{"formula": "SrHf2N3 (strontium hafnium nitride)", "sg": "C2/m", "case": "fluorine substitutional on nitrogen (4-fold site), 1 in 15", "xc": "HSE06", "density of states within about 0.4 eV of the Fermi energy [states/eV per atom]": 0.208}
{"formula": "4Hc-tantalum(IV) selenide", "case": "carbon substitutional on selenium (site 1 of 4), 1 in 24", "xc": "rVV10", "substitution energy E_sub [eV]": 2.4}
{"formula": "Cs5AuBr4", "sg": "I4/mmm", "xc": "r2SCAN+SOC", "harmonic mean of the directional hole effective masses [m0]": 1.035}
{"formula": "Mg2Zr2Zn", "sg": "I4/mmm", "xc": "LDA", "remark": "doubtful: it includes the strain energy of another functional's geometry", "formation energy from the elements [eV per atom]": -0.1}
{"formula": "As1 Bi1 Na6", "sg": "P-6m2", "xc": "PBEsol", "formation energy from the elements [eV per atom]": -0.4}
{"formula": "Ag2Cu3In intermetallic", "sg": "P3m1", "case": "magnesium substitutional on silver (site 3 of 4), 1 in 16", "xc": "HSE06", "density of states within about 0.4 eV of the Fermi energy [states/eV per atom]": 0.259}
{"formula": "ZrPdAs (zirconium palladium arsenide)", "sg": "P63/mmc", "case": "neutral palladium antisite on the zirconium site (site 2 of 2), 36-atom cell, from the pure elements", "xc": "PET-MAD-S 1.6 (machine-learned potential)", "defect formation energy [eV]": 2.4}
{"formula": "C2 Hf4 Sb1 Te1", "sg": "P-6m2", "case": "nitrogen substitutional on carbon, 1 in 8", "xc": "rVV10", "substitution energy E_sub [eV]": -1.0}
{"formula": "Ir1 O6 Po1 Rb1", "sg": "P312", "case": "neutral lithium interstitial, 27-atom cell", "xc": "PBEsol", "total spin magnetic moment of the cell [μ_B]": 5, "largest on-site spin moment [μ_B]": 0.738}
{"formula": "Zr4NbZn5 intermetallic", "sg": "P4/mmm", "case": "neutral zinc monovacancy (site 2 of 3), 40-atom cell", "xc": "r2SCAN+SOC", "density of states within about 0.4 eV of the Fermi energy [states/eV per atom]": 0.546}
{"formula": "SrZrO3 (strontium zirconium trioxide)", "sg": "C2/c", "case": "(110) slab, 11.1 Å film", "xc": "PBEsol", "electron affinity χ [eV]": 2.3}
{"formula": "Ti2Ga3 intermetallic", "sg": "P4/m", "case": "(110) slab, 8.8 Å film", "xc": "HSE06", "density of states within about 0.2 eV of the Fermi energy [states/eV per atom]": 0.496}
{"formula": "PtNi2", "sg": "C2/m", "case": "(010) surface, 3.7 Å film", "xc": "r2SCAN", "surface energy per unit area [J m-2]": 2.3}
{"formula": "Mg8Au3Bi2 intermetallic", "sg": "Cmmm", "case": "neutral magnesium monovacancy (11-fold site), 26-atom cell, from the pure elements", "xc": "HSE06", "remark": "doubtful: it includes the strain energy of another functional's geometry", "defect formation energy [eV]": 1.4}
{"formula": "LiCN4H2O", "case": "silicon substitutional on carbon in a sheet, 1 in 4", "xc": "HSE06", "cell parameter a [Å]": 3.540, "unit cell dimension b [Å]": 7.474, "vertical distance between the top and bottom atoms [Å]": 6.833, "average distance from the dopant site to its 3 nearest neighbors [Å]": 1.715, "relative change in area per atom [%]": 3.189}
{"formula": "Li3AlGa2O6 (lithium aluminum gallium oxide)", "sg": "C2/m", "case": "neutral gallium antisite on the lithium site (site 2 of 2), 36-atom cell, from the pure elements", "xc": "LDA", "remark": "doubtful: it includes the strain energy of another functional's geometry", "defect formation energy [eV]": 5.3}